Calculations on a substitutional Ga impurity at the Mg site in MgZnSn2As4 (I-4, No. 82) (substitution level 1/5) with MS0 (remark: doubtful: it includes the strain energy of another functional's geometry) yield a substitution energy of 1.2 eV. Calculations on Sc substituting for Hf in Ba2HfTe4 (P21/m) (1 in 4) with HSE06 (remark: doubtful: it includes the strain energy of another functional's geometry) yield a substitution energy of 0.2 eV. With PET-MAD-S 1.6 (machine-learned potential), we obtain for Nb substituting for Zr in Hf2ZrC2 (R-3m) (1 in 7) a substitution energy of 0.5 eV. With SCAN+rVV10, we obtain for Sn substituting for Ge in orthorhombic MgGeN2 (Pna21) (1 in 8) (remark: doubtful: it includes the strain energy of another functional's geometry) a substitution energy of 1.3 eV. With PBEsol, we obtain for a substitutional Al impurity at the In site in Pd4In3 (R-3, No. 148) (substitution level 1/12) a substitution energy of -0.7 eV. With r2SCAN+SOC, we obtain for a substitutional Ga impurity at the In site in Ti2InN MAX phase (substitution level 1/8) a substitution energy of -0.3 eV. Calculations on a substitutional P impurity at the Sn site (next to 3 Ge and 1 Si) in Sn2Ge7Si7 (Pm, No. 6) (substitution level 1/4) with LDA (remark: doubtful: it includes the strain energy of another functional's geometry) yield a substitution energy of 0.1 eV. Calculations on Al substituting for Si in Sc5SiS4 (I4/m) (1 in 4) with PBEsol yield a substitution energy of 1.7 eV.